We ran rev-vdW-DF2 on the dissociation of adsorbed CHCCHO into adsorbed CHCCO and H on Rh(100) and found that its C-H distance in the transition state (breaking bond) is 1.27 Å, its magnitude of the transition state's imaginary frequency (rigid slab) is 310 cm-1, its net Bader charge on the adsorbate in the transition state is -0.46 e and its zero-point correction to the forward barrier is -0.13 eV. When interstitial O near the interface of SiO2 on Si0.5Ge0.5(001) strained to Si (0.8 Å into the Si0.5Ge0.5 from interface 2, bonded to 2 Si at charge 0, bonded to 2 Si at charge -2) is calculated with hybrid DFT (HSE06) (remark: one site in one model; one charge is only metastable; the defect moves or rebonds away from this site; not converged with the cell's size; its depth differs with its charge; this method missed its lab check; includes rebonding), the vertical level above valence band of Si0.5Ge0.5 (charge -1 to 0) is 0.05 eV, the relaxation energy after the vertical transition (charge -1 to 0) is 3.02 eV and the mass-weighted displacement ΔQ between the charge states (0/-1) is 13.6 amu^½ Å. We ran ωB97M-V/SMD//B3LYP-D4 on the aqueous cleavage of the Si-O bond of Si(OH)F2-OH by water (helped by H3PO4) (3 further explicit waters, etchant at 1 mol/L, associative path) (remark: this method missed its lab check; the change with temperature is unreliable) and found that its Gibbs energy barrier at 80 °C (largest rise from the reactants or any minimum reached first) is 52.1 kJ/mol, its log10 of the Eyring rate per bond in s⁻¹ (80 °C, 1 mol/L of etchant) is 5.2, its Gibbs energy barrier at 160 °C (largest rise from the reactants or any minimum reached first) is 69.9 kJ/mol and its log10 of the Eyring rate per bond in s⁻¹ (160 °C, 1 mol/L of etchant) is 4.5. We ran RPBE ΔSCF on r2SCAN+rVV10 geometries on an O atom (bonded to C and Si, and to Cu of the surface) of intact adsorbed Si(OEt)4 on bare Cu(111) slab (adsorbed at an areal density of 0.67/nm²) (remark: not checked against measurements) and found that its core-level O 1s binding-energy shift (relative to O bonded to C and Si in gaseous Si(OEt)4, after adding the adsorbate-free surface's work function) is -0.19 eV. When a Ga atom (neighbours O at 1.88, 1.88, 1.89 and 1.90 Å; nearest metal Ga at 2.97 Å; 3.92 Å from the defect) at an O vacancy (charge +2; the missing O was bonded to 3 Ga; nearest metals Ga at 1.9 Å, Ga at 1.9 Å, Ga at 2.0 Å, Ga at 3.5 Å and Ga at 3.6 Å) in amorphous In-Ga oxide (In:Ga = 1:5) is calculated with HSE06 on r2SCAN geometries (remark: such values missed their lab check; a learned potential made the glass), the quadrupole coupling C_Q of ⁷¹Ga is 19.8 MHz and the field-gradient asymmetry η is 0.76. We ran rev-vdW-DF2 on the reaction Ni(EtCp)2(g) + 1/3 Si3H8(g) → NiSi(s) + 2 cyclo[C(CHCH3)CHCHCHCH](g) + 7/3 H2(g) (remark: this method missed its lab check, putting depositions too far uphill) and found that its electronic reaction energy is 0.17 eV, its reaction free energy with each gas at 1 bar (200 °C) is -2.00 eV, its reaction free energy with each gas at 1 bar (300 °C) is -2.38 eV and its reaction free energy with each gas at 1 bar (400 °C) is -2.77 eV. We ran hybrid DFT (HSE06) on the (In_Si–Pt_Si) defect complex in c-silicon (charge 0, spin 1/2, about Cs symmetry, nucleus: Si with 4 Si at 2.36 Å, 7.85 Å from the atom with the most spin, mean of 2 alike) (remark: the isotropic part lacks core polarization) and found that its isotropic ²⁹Si hyperfine coupling a is -10.9 MHz and its axial ²⁹Si hyperfine coupling b (A∥ = a + 2b) is -2.30 MHz. We ran RPBE//r2SCAN+rVV10 on the etch reaction LaF3(s) + 2 Hdmae(g) → LaF(dmae)2(g) + 2 HF(g) (dmae = 2-dimethylaminoethoxide) of solid LaF₃ in P-3c1 (remark: only r2SCAN+rVV10 has a lab check's verdict) and found that its overall reaction energy per atom removed is 3.27 eV. When the aqueous cleavage of the Ta-N bond of TaO(OH)2-NHTaO(OH)2 (a cluster model of the oxidised surface of a nitride of Ta) by H2O2 (keeping its O-O bond) (3 further explicit waters, etchant at 1 mol/L, a path on which the metal first binds the new group) is calculated with ωB97M-V/SMD//B3LYP-D4 (remark: this method missed its lab check; includes the metal's uptake of water; the metal may hold too few waters; forms with a further bridge, which can be much lower, were left out), the Gibbs energy of the reactant complex relative to the separated reactants (25 °C) is -99.8 kJ/mol, the Gibbs energy of the first transition state relative to the separated reactants (Ta-O forms, 25 °C) is -94.5 kJ/mol, the Gibbs energy of the first intermediate relative to the separated reactants (with the bond whole and a new group other than water on the metal, 25 °C) is -114.1 kJ/mol, the Gibbs energy of the second intermediate relative to the separated reactants (with the bond whole and a new group other than water on the metal, 25 °C) is -115.2 kJ/mol and the Gibbs energy of the third transition state relative to the separated reactants (Ta-N breaks, 25 °C) is -72.1 kJ/mol. We ran r2SCAN+rVV10 on a single Hf adatom at an A step (with a square microfacet) of Ru(0001) (remark: the slab's magnetism may be an artefact) and found that its energy at the step's foot relative to the terrace is -1.252 eV. We ran hybrid DFT (HSE06) on Ru_Ga in wurtzite gallium nitride in #186 (charge -1, spin 2, about Cs symmetry, nucleus: Ga with 4 N at 1.90 to 1.97 Å, 3.16 Å from the atom with the most spin, mean of 2 alike) (remark: the ground state is unsure) and found that its quadrupole coupling eQVzz/h of ⁶⁹Ga is -12.8 MHz, its field-gradient asymmetry η is 0.22, its net spin on the atom (in its Voronoi cell) is 0.010 electrons, its net s spin on the atom (in its PAW sphere) is 0.002 electrons, its net p spin on the atom (in its PAW sphere) is 0.003 electrons and its net d spin on the atom (in its PAW sphere) is 0.004 electrons. We ran DD-RSH-CAM on I_As in Al₂SbAs in #115 (ordered phase of the alloy) and found that its distance from the I atom to its nearest neighbour, Al (charge +2) is 2.90 Å, its displacement of the I atom from the lattice site (charge +2) is 0.00 Å, its distance from the I atom to its nearest neighbour, Al (charge +1) is 2.90 Å and its displacement of the I atom from the lattice site (charge +1) is 0.01 Å.